First-principles data

According to r2SCAN meta-GGA, the (0001) facet of SrCuP in P6_3/mmc (outermost layer half a plane of Sr, subsurface CuP) has a vacuum work function of 2.1 eV. According to r2SCAN meta-GGA, the (111) facet of CaIr2B2 in Fddd (outermost layer Ca, subsurface B) has a vacuum work function of 3.5 eV. According to r2SCAN meta-GGA, the (100) surface of Sc3AlO in Pm-3m (ending in Sc2O over ScAl) has a vacuum work function of 3.1 eV. At the r2SCAN meta-GGA level, the (10-10) facet of Hf2ZrC3 in P-3m1 (outermost layer half a plane of ZrC, subsurface HfC) shows a vacuum work function of 3.5 eV. At the r2SCAN meta-GGA level, the (112) surface of TmNi2B2C in I4/mmm (ending in B over TmNi2C) shows a vacuum work function of 4.2 eV. According to r2SCAN meta-GGA, the (100) surface of GeSi3 in P-4m2 (ending in half a plane of Si over GeSi) has a vacuum work function of 5.2 eV. According to r2SCAN meta-GGA, the (201) surface of Y3ZrZn4 in P4/mmm (ending in Zn over Y, Zn, Y, Zn and Zr) has a vacuum work function of 3.7 eV. According to r2SCAN meta-GGA, the (011) facet of AgMnSnS4 in Imma (outermost layer Ag, subsurface 3 S) has a vacuum work function of 6.0 eV. At the r2SCAN meta-GGA level, the (100) facet of ThNiSn in F-43m (outermost layer Ni, subsurface ThSn) shows a vacuum work function of 3.6 eV. At the r2SCAN meta-GGA level, the (10-14) facet of SrCu2Ga in R-3m (outermost layer Cu, subsurface SrGa) shows a vacuum work function of 3.2 eV. According to r2SCAN meta-GGA, the (011) facet of Zn2NiO4 in Imma (outermost layer half a plane of Ni, subsurface Zn) has a vacuum work function of 5.1 eV. According to r2SCAN meta-GGA, the (101) facet of α-PdSn2 (outermost layer Sn, subsurface 2 Sn and Pd) has a vacuum work function of 4.4 eV. According to r2SCAN meta-GGA, the (100) facet of A15 V3As in Pm-3n (outermost layer V, subsurface V2As) has a vacuum work function of 3.7 eV. According to r2SCAN meta-GGA, the (001) facet of Ba2Mn3As2O2 in I4/mmm (outermost layer half a plane of Ba, subsurface As) has a vacuum work function of 1.5 eV. According to r2SCAN meta-GGA, the (001) facet of Ca4PdGa3 in Pmm2 (outermost layer Ca, subsurface Ga and Pd) has a vacuum work function of 2.4 eV. According to r2SCAN meta-GGA, the (10-11) facet of Hf2Ta2Al3 in P6/mmm (outermost layer 2 Al, subsurface Ta) has a vacuum work function of 4.3 eV. According to r2SCAN meta-GGA, the (11-20) facet of Sc3Ru3Ge2B in P-62m (outermost layer Ru, subsurface 2 Sc) has a vacuum work function of 3.8 eV. At the r2SCAN meta-GGA level, the (001) facet of Zr2Ni2GaBi in I-42d (outermost layer Zr, subsurface GaBi) shows a vacuum work function of 3.7 eV. At the r2SCAN meta-GGA level, the (110) surface of Sc2Sb in P4/nmm (ending in half a plane of Sc over ScSb) shows a vacuum work function of 3.4 eV. According to r2SCAN meta-GGA, the (101) facet of DyZn2 in Imma (outermost layer 2 Zn, subsurface Dy) has a vacuum work function of 4.5 eV. At the r2SCAN meta-GGA level, the (100) facet of NiIrCuGa in F-43m (outermost layer half a plane of CuGa, subsurface NiIr) shows a vacuum work function of 4.7 eV. At the r2SCAN meta-GGA level, the (001) facet of Hf3Si in I4/mmm (outermost layer HfSi, subsurface 2 Hf) shows a vacuum work function of 3.6 eV. According to r2SCAN meta-GGA, the (112) surface of Nb3O5 in Cc (ending in 5 O over 6 Nb) has a vacuum work function of 4.2 eV. According to r²SCAN+rVV10, the (100) facet of Ba19In9N9 in C2/m (outermost layer half a plane of Ba, subsurface BaIn3) has a vacuum work function of 2.4 eV.